Simulation summary

We ran r²SCAN on Ti3Pt(321) surface (space group Pm-3n) and found that its work function is 3.6 eV.
We ran HSE on potassium nickel(IV) periodate (KNiIO6) (space group P312) (temperature: 300) and found that its lattice thermal conductivity along c at 300 K by the Boltzmann equation in HSE06 is 1.56 W/(m K).
When YCrO4F (space group C2/m) is calculated with r2SCAN+U, the density is 3.56 g/cm³ and the energy above competing phases is 4 meV/atom.
When Cr3S4-type FeTi2S4 is calculated with r²SCAN, the ratio of the second-greatest to the greatest of the three principal plasma energies is 0.91, the share of sunlight that a flat surface absorbs is 61 %, the transmittance of daylight through a film 200 nm thick is 0.00 %, the plasmonic quality −ε1/ε2 at 555 nm is 0.00, the reflectance at 555 nm is 29 % and the contrast of the reflectance between polarisations at 555 nm is 6 points.
When Bi2Ge2S5 (space group P-3m1) is calculated with HSE06 with spin-orbit coupling, the excess of the least direct gap over the band gap by HSE06 with spin-orbit coupling is 0.08 eV and the narrowing of HSE06's band gap by spin-orbit coupling is 0.37 eV.
We ran r²SCAN on V5AlC2(010) surface (space group Immm) and found that its work function is 3.6 eV.
When AlSnF5 (space group Immm) is calculated with DD-RSH-CAM with spin-orbit coupling, the computed excess of the least direct gap over the band gap by DD-RSH-CAM is 0.40 eV.
When GaGe3C3N (space group Pm) is calculated with r²SCAN, the volume is 12 Å³/atom.
When SrGaP (space group Cmcm) (temperature: 300, grain: 20) is calculated with Boltzmann equation in the hybrid HSE06 (remark: without scattering by electrons; metallic, and in good metals electrons carry most of the heat; the lattice part leaves out scattering by electrons, so may be too high), the mean lattice thermal conductivity at 300 K by the Boltzmann equation in HSE06 is 5.85 W/(m K), the lattice thermal conductivity in its worst direction at 300 K by the Boltzmann equation in HSE06 is 4.21 W/(m K), the ratio of the best direction's lattice thermal conductivity to the worst's at 300 K by the Boltzmann equation in HSE06 is 1.59 and the mean lattice thermal conductivity in HSE06 at 300 K in grains of 20 nm is 2.33 W/(m K).
We ran r²SCAN on K2PbIn2O6 (space group C2/m) and found that its lattice thermal conductivity in its best direction at 300 K by the Boltzmann equation in r2SCAN is 6.07 W/(m K).
When Fe4Pt5 (space group I4/mmm) is calculated with r²SCAN, the ratio of the second-greatest to the greatest of the three principal plasma energies is 0.93, the share of sunlight that a flat surface absorbs is 35 %, the transmittance of daylight through a film 10 nm thick is 15 %, the plasmonic quality −ε1/ε2 at 633 nm is 0.16, the reflectance at 633 nm is 65 % and the contrast of the reflectance between polarisations at 633 nm is 2 points.
When Al2SbP (space group R3m) is calculated with r²SCAN, the volume is 25 Å³/atom.